Compound, Space group, Case, Functional, Remark, Isotropic ¹¹⁵In hyperfine coupling a [MHz], Axial ¹¹⁵In hyperfine coupling b (A∥ = a + 2b) [MHz]
c-indium oxide, -, "molybdenum dopant on an indium site neighboring a magnesium dopant on an indium site, charge +1, spin 1/2, on the In site with 6 O at a mean 2.18 Å and the In site with 6 O at a mean 2.19 Å, about C1 symmetry, nucleus: In with 6 O at 2.12 to 2.29 Å, 3.34 Å from the atom with the most spin", HSE06 hybrid DFT, the isotropic part lacks core polarization, 236, 5.67
diamond-cubic Ge, Fd-3m, "In on Ge's site next to S on Ge's site, at the measured lattice, charge 0, spin 1/2, about C3v symmetry, nucleus: In with 3 Ge at 2.56 Å and 1 S at 2.65 Å, part of the defect, 4.03 Å from the atom with the most spin", HSE06 hybrid DFT, "the cell is far too small for this state; sensitive to the k-mesh; rough, as it's sensitive to the k-mesh; the isotropic part lacks core polarization", 23.8, 1.86
InGaZnO₄ (IGZO), "P2/m, No. 10", "fluorine interstitial defect neighboring a tungsten dopant on an indium site, Ga and Zn ordered in rows, charge +1, spin 1/2, on the In site with 6 O at a mean 2.19 Å, about Cs symmetry, nucleus: In with 6 O at 2.14 to 2.24 Å, 3.31 Å from the atom with the most spin, mean of 2 alike", DD-PBE0 on HSE06 geometries, sensitive to the k-mesh; the isotropic part lacks core polarization, 511, 6.16
InP (indium phosphide), -, "sodium dopant on an indium site, charge -1, spin 1/2, about C3v symmetry, nucleus: In with 4 P at 2.55 to 2.56 Å, 4.52 Å from the atom with the most spin, mean of 3 alike", DD-PBE0 on HSE06 geometries, the isotropic part lacks core polarization, -16.1, -0.41
cassiterite (tin dioxide), -, "hydrogen interstitial defect neighboring an indium dopant on a tin site, charge +1, spin 1/2, about C1 symmetry, nucleus: In with 6 O at 2.06 to 2.31 Å, part of the defect, 2.3 Å from the atom with the most spin", HSE06 hybrid DFT, the isotropic part lacks core polarization, -47.1, -1.77
ferroelectric orthorhombic hafnium oxide, -, "indium dopant on a hafnium site, charge -2, spin 1/2, about C1 symmetry, nucleus: In with 5 O at 2.15 to 2.41 Å, part of the defect and with the most spin", r²SCAN on HSE06 geometries, this charge is never the stable one; the electron may be partly the host's own; the isotropic part lacks core polarization, 12406, 19.8
GaN (gallium nitride), -, "indium dopant on a gallium site neighboring a fluorine dopant on a nitrogen site, charge +1, spin 1/2, about Cs symmetry, nucleus: In with 3 N at 2.12 Å, part of the defect and with the most spin", r²SCAN on HSE06 geometries, this charge is never the stable one; the isotropic part lacks core polarization, 3544, 115